Simulation summary

We ran PBEsol on B2 silver monofluoride (-1% biaxial strain in the (001) plane) and found that its min. optical phonon freq. at Γ (imag. as negative) is 156.2 cm⁻¹. When ZnLa (space group Pm-3m, No. 221) is calculated with PBEsol, the mean density of states in a window of roughly ±0.2 eV centred on E_F is 1.000 states/eV per atom, the mean Fermi velocity ⟨v_F⟩ is 4.309 10⁵ m/s, the free-carrier plasma energy averaged over all directions is 5.067 eV and the ρ × λ (directional average) is 10.76 10⁻¹⁶ Ω m². When ZnMnTe2 (space group Cm, No. 8) (+1.5% biaxial strain in the (010) plane, other dimensions held) is calculated with LDA, the highest spin moment of any atom is 4.612 Bohr magnetons. When Zn5HgTe6 (space group Cm, No. 8) (-1% biaxial strain in the (100) plane) is calculated with r2SCAN, the maximum distance from Te to its first-shell neighbors is 2.806 Å and the out-of-plane strain normal to (100) is 0.600 %.